First-principles data

* amorphous phase of Sc₂O₃, one He atom, at rest in the deepest energy well of a single cell, centered 2.48 Å from the closest atom of the undisturbed matrix, with a closest contact of 2.49 Å between He and Sc: r²SCAN+rVV10 (remark: a learned potential made the glass) harmonic wavenumber ν̃ of the highest-frequency guest mode in a rigid glass matrix 370 cm⁻¹, harmonic wavenumber ν̃ of the 2nd highest guest mode in a rigid glass matrix 310 cm⁻¹, rigid-host harmonic frequency ω of guest mode 3 (in descending order of frequency) 120 cm⁻¹
* amorphous TiSi2O6, one NH3 molecule, at one cell's lowest site, centred 2.3 Å from the nearest atom of the undisturbed glass, closest contact H to O 1.78 Å, at rest: r²SCAN+rVV10 (remark: a learned potential made the glass; bonds of the glass change; counted from a lower form of the glass) harmonic wavenumber ν̃ of the highest-frequency guest mode in a rigid glass matrix 3520 cm⁻¹, harmonic wavenumber ν̃ of the 2nd highest guest mode in a rigid glass matrix 3440 cm⁻¹, rigid-host harmonic frequency ω of guest mode 3 (in descending order of frequency) 3330 cm⁻¹, 4th highest harmonic vibrational wavenumber of the guest in the rigid glass 1640 cm⁻¹, 5th highest harmonic vibrational wavenumber of the guest in the rigid glass 1610 cm⁻¹, 6th highest harmonic vibrational wavenumber of the guest in the rigid glass 1300 cm⁻¹
* amorphous Ta2O5, one Kr atom, at one cell's bottleneck, in a ring of 6 Ta and 6 O atoms, centred 1.27 Å from the nearest atom of the undisturbed glass, closest contact Kr to O 2.65 Å, at the transition state: r²SCAN+rVV10 (remark: a learned potential made the glass; bonds of the glass change) harmonic wavenumber ν̃ of the highest-frequency guest mode in a rigid glass matrix 210 cm⁻¹, harmonic wavenumber ν̃ of the 2nd highest guest mode in a rigid glass matrix 200 cm⁻¹
* amorphous phase of Nb₂O₅, one H2O molecule, at rest in the deepest energy well of a single cell, centered 2.37 Å from the closest atom of the undisturbed matrix, with a closest contact of 1.82 Å between H and O: r²SCAN+rVV10 (remark: a learned potential made the glass; for the intact gas, which may also react with the glass) 7th highest harmonic vibrational wavenumber of the guest in the rigid glass 270 cm⁻¹, 8th highest harmonic vibrational wavenumber of the guest in the rigid glass 230 cm⁻¹, 9th highest harmonic vibrational wavenumber of the guest in the rigid glass 210 cm⁻¹
* amorphous SiOₓ with x = 1.5 (modelled as Si44O66), one Ar atom, at one cell's lowest site, centred 3.01 Å from the nearest atom of the undisturbed glass, closest contact Ar to O 3.06 Å, at rest: r²SCAN+rVV10 (remark: the glass is a bond-switching model) harmonic wavenumber ν̃ of the highest-frequency guest mode in a rigid glass matrix 100 cm⁻¹, harmonic wavenumber ν̃ of the 2nd highest guest mode in a rigid glass matrix 50 cm⁻¹, rigid-host harmonic frequency ω of guest mode 3 (in descending order of frequency) 50 cm⁻¹